Calculated properties

SnGe2 (Imma), (110) surface, 8.0 Å film, hydrogen-capped / vdW-DF3-opt2 / E_vac − E_VBM 4.94 eV
2H-NbS2 (P6_3/mmc), vanadium at the Nb position, 1 in 8 / MACE-MPA-0 (machine-learned potential) (remark: doubtful: it includes the strain energy of another functional's geometry) / substitution energy 0.82 eV
Cd2In2O5 (11-20) (R3m), 3.5 Å film / HSEsol+SOC / computed E_g 2.20 eV
Cu6AsPS4Se4 (Amm2) / DFT-LDA (remark: doubtful: it includes the strain energy of another functional's geometry) / formation energy per atom -0.22 eV per atom